Computed values

| crystal | symmetry | system | method | result |
|---|---|---|---|---|
| Au2Ga2Mg2Ti | #166 | - | DFT (r2SCAN) | mass per unit volume 8.352 g/cm³; ⟨d_NN⟩ 2.665 Å; lattice parameter a 4.344 Å; c 22.98 Å; mean bond length between the Ti site and its 14 nearest neighbours 2.951 Å |
| CuSb3Sn2 | #8 | -1% biaxial strain in the (001) plane | vdW-DF | N(E) within ~0.4 eV of E_F 0.223 states/eV per atom |
| O9Sc2Sr3Zr | #164 | - | DFT-PBEsol | N(E) within ~0.4 eV of E_F 0.730 states/eV per atom |
| CdSe7Zn6 | #160 | -0.75% biaxial strain in the (0001) plane | hybrid DFT (HSE06) | theoretical min. direct gap 1.899 eV; hole effective mass (harmonic mean over directions) 0.450 m_0; energy relative to the unstrained structure 1.011 meV/atom; half-trace of the in-plane stress tensor (compression negative) -0.909 GPa |
| Cd2N4NbW | #187 | at 2.5 GPa | DFT (r2SCAN) | lattice parameter a 3.031 Å; c 11.63 Å; mass per unit volume 10.01 g/cm³; ⟨d_NN⟩ 2.206 Å; shortest Nb–neighbor distance in the first coordination shell 2.154 Å; largest Nb–ligand distance in the first coordination shell 2.154 Å |
| NbNi2 | #139 | - | hybrid DFT (HSE06) | theoretical band gap 0.00 eV |
| Li2Rb2SeTe | #99 | - | vdW-DF3-opt1 | atomic volume 28.4 A^3/atom |
| Hf6AlGaN2 | Amm2 | - | DFT (LDA) | theoretical band gap 0.00 eV |
| Au5NiSb | #123 | - | LDA (VWN) | N(E) within ~0.2 eV of E_F 0.540 states/eV per atom |
| ditellurium iodide | #12 | +6.75% shear strain between [001] and [010] | HSE06+D3 | theoretical min. direct gap 1.375 eV; energy relative to the unstrained structure 5.488 meV/atom; tangential stress 0.631 GPa |
| AlCo3MoNb3 | #187 | - | PET-OMat-S (machine-learned potential) | atomic volume 14.9 A^3/atom |
| AgLa2Pb | #225 | - | hybrid DFT (HSE06) | atomic volume 30.3 A^3/atom |